| crystal | symmetry | method | density of electronic states g(E) within roughly 0.2 eV on either side of the Fermi level [states/eV per atom] | average electron speed at the Fermi level [10⁵ m/s] |
|---|---|---|---|---|
| hexagonal Sr-Pd-In compound SrPdIn | P-6m2 | WC | 0.662 | 5.600 |